Computed values

PBEsol+D3 gives Ge-site Al (AlGe) in zinc metagermanate ilmenite (site fraction 1/8) (remark: doubtful: the run may have ended in a false, metastable or unconverged electronic or spin state) a M_tot per cell of 0.000 μ_B and a largest local spin magnetic moment μ_spin of 0.000 μ_B. DFT (LDA) gives a sheet of MoReS4 (Cm) (2 layers) a cleavage energy E_cl of 0.4 J m-2. CHGNet 0.3.0 (machine-learned potential) gives the (100) surface of Mn2AlAs (P21) (4.7 Å film) a specific surface energy of 0.9 J m-2. DFT (LDA) gives an isolated sheet of NbSn2Se6 (C2/m) (1L) (remark: doubtful: it includes the strain energy of another functional's geometry) an E_form of -0.4 eV/atom. r2SCAN+D3(BJ)-ATM gives Sc substituting for Ca in CaFCl (P63/mmc) (1 in 8) a M_tot per cell of 1 μ_B and a largest local spin magnetic moment μ_spin of 0.520 μ_B. DFT-PBE gives HfSiC2 (P3m1) (remark: doubtful: it includes the strain energy of another functional's geometry) an E_form of -0.2 eV/atom. SevenNet-0 (machine-learned potential) predicts that a neutral As antisite on the Sb site (AsSb) in ordered InSb0.75As0.25 (P-43m) (pure-element reservoirs, 32-atom supercell) has an E_form of -0.2 eV. DFT-PBE gives a neutral In-on-Ga antisite (next to 1 As and 3 P) in In2Ga3P3As2 (Cm) (30-atom cell) a theoretical maximum gap around the Fermi energy of 0.511 eV and a theoretical occupied-unoccupied gap of 0.511 eV. DFT-PBEsol predicts that ordered Zn0.5Cd0.5Ni2O4 (F-43m) (remark: doubtful: the cell and its end members may not have kept one structure) has an alloy formation enthalpy from the Fd-3m parent compounds ZnNi2O4 and CdNi2O4 of 12.91 meV atom⁻¹. HSE06@PBE gives the (11-20) surface of InAlN2 (P3m1) (8.3 Å film) a theoretical band gap of 2.1 eV. When Al0.5In0.5N (alloy, wurtzite, P63mc) is measured, the optical gap is 2.56 eV (film, sputtered on sapphire, degenerate n-type 10^20-10^21 cm-3, Burstein-Moss shifted). DFT-PBE gives the (11-20) surface of Ga3AlAs4 (P3m1) (10.0 Å film) a CBM depth below vacuum of 3.9 eV. revPBE gives the (010) InGa2P3 surface (Imm2) (thickness t = 17.7 Å) a CBM depth below vacuum of 4.3 eV.